When the (100) tetragonal Sr2TiSnO6 surface (space group I4/m) (5.6 Å film) is calculated with PET-OMat-S+D3(BJ) (machine-learned potential), the specific surface energy is 1.1 J m-2.

When the (111) surface plane of cubic Pd (palladium) (space group Fm-3m) (8.9 Å film) is calculated with MEAM (force field), the specific surface energy is 1.4 J m-2. In experiments on Pd (fcc, Fm-3m), the mean surface energy is 2.1 J/m².